DFT results

According to r2SCAN ΔSCF on r2SCAN+rVV10 geometries, a surface Ta atom (bonded to 3 N, and to N and F of the adsorbate; 0.3 Å above the adsorbate-free surface's top heavy atom) beside reacted NF3 (split into N (on Ta) and 3 × F (on Ta)) on TaN(100) (cubic, clean, distorted) (coverage 0.65 per nm²) (remark: its lab check passed, but had no case like this; the thin slab distorts; the surface is metastable, as it has a lower form; the slab is probably too thin, so it may be 0.4 eV off; other products may be lower) has a core-level Ta 4f7/2 binding-energy shift (relative to the substrate's own line) of 0.98 eV, an initial-state part of the Ta 4f7/2 shift (relative to the substrate's own line) of 0.24 eV and a final-state (screening) part of the Ta 4f7/2 shift (relative to the substrate's own line) of 0.74 eV.
According to r2SCAN-D4/SMD//B3LYP-D4, the cleavage of the Ti–O bond by H3PO4 in water for the TiF3-OTi(OH)3 cluster model of TiO2 (3 further explicit waters, etchant at 1 mol/L, a path on which the metal first binds the new group) (remark: this method missed its lab check; the metal has fewer neighbors than in many solids, so may react far more easily than its film; the metal may hold too few waters; ωB97M-V's barriers on metals are below measured ones; forms with a further bridge, which can be much lower, were left out) has a Gibbs energy barrier at 25 °C (largest rise from the reactants or any minimum reached first) of 41.8 kJ/mol and a log10 of the Eyring rate per bond in s⁻¹ (25 °C, 1 mol/L of etchant) of 5.5.
At the optB88-vdW//rev-vdW-DF2 level, the reaction AlCl2F* → AlCl2* + F* on Al-terminated Al3Ti(110) (remark: the same calculation in rev-vdW-DF2 missed its lab check) shows an activation barrier from the adsorbed reactant of 0.62 eV and an energy of the transition state relative to the gas-phase reactant of -1.52 eV.
At the r2SCAN+rVV10//rev-vdW-DF2 level, gaseous MoC4F6O4 in the saturated vapor over solid Mo2(O2CCF3)4 (molecular crystal, space group P-1, 1 formula unit per primitive cell) (remark: the same calculation in rev-vdW-DF2 missed its lab check on differences between like compounds; melting and decomposition are ignored; a very soft mode may overstate the entropy and pressure) shows a mole fraction (at the temperature where the vapor pressure is 1 Torr) of 1.2e-21.
At the r2SCAN + T-matrix and Boltzmann transport level, As_O in bixbyite diindium trioxide (space group Ia-3) (charge +1, As relaxed off the site, no free-carrier scattering, 1e20 defects/cm³) (remark: this method missed its lab check on dopants that give free carriers; the defect's scattering is probably a little low) shows a mean phonon-defect scattering rate (0.5 THz) of 0.15 ns⁻¹, a mean phonon-defect scattering rate (1 THz) of 2.9 ns⁻¹, a mean phonon-defect scattering rate (1.5 THz) of 25 ns⁻¹, a mean phonon-defect scattering rate (2 THz) of 130 ns⁻¹, a mean phonon-defect scattering rate (3 THz) of 120 ns⁻¹ and a mean phonon-defect scattering rate (4 THz) of 110 ns⁻¹.
According to r2SCAN+rVV10, COS adsorbed on Si(100)-(2×1), with one Cl on each dimer atom (coverage 0.85 per nm², intact) (remark: not checked against measurements) has an adsorption energy (negative if bound) of -0.17 eV.
At the optB88-vdW on rev-vdW-DF2 geometries level, an ordered monolayer of the alcohol C12H26O (R-OH → RO* + H*, R = dodecyl, H* on a surface anion) on TiO2(101) (anatase, clean surface) (remark: not checked against measurements; a small difference, which magnifies errors; at one density or more, protons moved, so the layer isn't quite the equation's product) shows a reaction energy per added molecule (on going from 2.58 to 3.45 per nm², negative if favourable) of -2.3 eV and a reaction energy per added molecule (on going from 3.45 to 5.17 per nm², negative if favourable) of -2.5 eV.
According to HSE06 hybrid DFT, an O vacancy in amorphous InGaZnO4 (cooled at 3 K/ps) (168-atom sample no. 8, Fermi level at the conduction band minimum, against ½O2) (remark: a learned potential made the glass; not checked against measurements; corrected for the glass's own relaxation) has a formation energy at the most stable site (charge +2) of 2.09 eV.